{"compound": "geikielite (magnesium titanium trioxide)", "system": "Pm at the Mg position (Pm_{Mg}), under the most favorable growth conditions for the defect", "method": "r2SCAN with HSE06 band edges", "remark": "further charges may be stable", "formation energy with Fermi level in mid gap [eV]": -0.21}
{"compound": "t-zirconium(IV) oxide", "system": "Nb at the Zr position (Nb_{Zr})", "method": "r2SCAN with HSE06 band edges", "unpaired electrons (charge +1)": 0.00, "unpaired electrons (charge 0)": 1, "unpaired electrons (charge -1)": 2}
{"compound": "Ba4B2ON4", "space_group": "Cmce", "system": "N on the O site (N_{O})", "method": "r2SCAN with HSE06 band edges", "unpaired electrons (charge +1)": 2, "unpaired electrons (charge 0)": 1, "unpaired electrons (charge -1)": 0.00}
{"compound": "MgPSeS2", "space_group": "C2/m", "method": "HSE06", "theoretical layer band gap [eV]": 3.57}
{"compound": "intermetallic Th2Au(110)", "space_group": "I4/mcm", "system": "terminated by half a layer of Th, with Th beneath", "method": "r2SCAN", "surface energy [J/m2]": 1.36}
{"compound": "AgMnO4", "space_group": "P2_1/c", "system": "substitutional Pr impurity at the Ag site, equilibrated with the crystal's decomposition phases", "method": "r2SCAN with HSE06 band edges", "formation energy with Fermi level at valence band top (charge +2) [eV]": -0.92, "formation energy with Fermi level at valence band top (charge 0) [eV]": 1.19}
{"compound": "wurtzite GaN", "space_group": "P63mc", "system": "F on N's site next to interstitial H", "method": "HSE06", "binding energy (positive if they attract) (Fermi level at the valence band's top) [eV]": -0.80, "binding energy (positive if they attract) (Fermi level at mid-gap) [eV]": 0.04, "binding energy (positive if they attract) (Fermi level at the conduction band's bottom) [eV]": 1.47, "binding energy (positive if they attract) (between neutral defects) [eV]": 2.20}
{"compound": "Ca3(PO4)2", "space_group": "R-3m", "system": "O vacancy, site 18h at 0.16 0.84 0.57", "method": "r2SCAN with HSE06 band edges", "remark": "further charges may be stable", "transition level above valence band (+2/0) [eV]": 3.41, "transition level below conduction band (+2/0) [eV]": 4.08}
{"compound": "barium bismuth cobalt oxide (Ba2BiCoO6)", "space_group": "I4/mmm", "system": "(110) surface plane, Ba2O2-terminated, with BiCoO4 beneath and, on the other side, BiCoO4-terminated, with Ba2O2 beneath", "method": "r2SCAN", "mean surface energy [J/m²]": 0.77, "mean tensile surface stress averaged over directions [N/m]": 0.4}
{"compound": "AlVW2O8", "space_group": "P2/c", "system": "(010) surface, ending in 4 O over AlV", "method": "r2SCAN+U", "outer atoms move out from slab middle (O) [Å]": -0.01}
{"compound": "lanthanum iron indium sulfide (La3FeInS7)", "space_group": "P6_3", "system": "(10-10) surface plane, S-terminated, with S and La beneath", "method": "r2SCAN", "outer atoms move out from slab middle (S) [Å]": -0.33}
{"compound": "AlZnAsS", "space_group": "R3m", "system": "S vacancy (V_{S}), under the most favorable growth conditions for the defect", "method": "r2SCAN with HSE06 band edges", "remark": "further charges may be stable", "formation energy with Fermi level at valence band top (charge +2) [eV]": 0.64, "formation energy with Fermi level at valence band top (charge +1) [eV]": 1.58, "formation energy with Fermi level at valence band top (charge 0) [eV]": 2.17, "formation energy with Fermi level at valence band top (charge -1) [eV]": 4.06, "formation energy with Fermi level at valence band top (charge -2) [eV]": 5.83, "formation energy with Fermi level at valence band top (charge -3) [eV]": 8.70}